Calculated properties

[r2SCAN+rVV10] orthorhombic Ba3ThSe7 in Imm2: Se–Se nearest-neighbor distance = 2.38 Å, NN Th–Se separation = 2.94 Å, NN Ba–Se separation = 3.28 Å
[r2SCAN] CsCuO2 in Cmcm: NN Cu–O separation = 1.82 Å, NN Cs–O separation = 2.96 Å
[r2SCAN] orthorhombic BaYAgS3 in Cmcm: NN Ag–S separation = 2.50 Å, NN Y–S separation = 2.79 Å, NN Ba–S separation = 3.12 Å
[r2SCAN] triclinic Dy2Cu(SO4)2(TeO3)2 in P-1: NN S–O separation = 1.46 Å, NN Te–O separation = 1.88 Å, NN Cu–O separation = 1.94 Å, NN Dy–O separation = 2.27 Å
[r2SCAN] CsUO3Cl in P21/m: NN U–O separation = 1.81 Å, NN O–Cl separation = 2.97 Å, NN Cs–O separation = 3.02 Å
[r2SCAN] monoclinic Cu2VO3(PO4) in Cm: NN P–O separation = 1.52 Å, NN V–O separation = 1.67 Å, NN Cu–O separation = 1.88 Å
[r2SCAN] orthorhombic Al2GeO4 in Ama2: NN Al–O separation = 1.70 Å, NN Ge–O separation = 1.92 Å
[r2SCAN] LuWO4Cl in P-1: NN W–O separation = 1.76 Å, NN Lu–O separation = 2.21 Å, NN Lu–Cl separation = 2.68 Å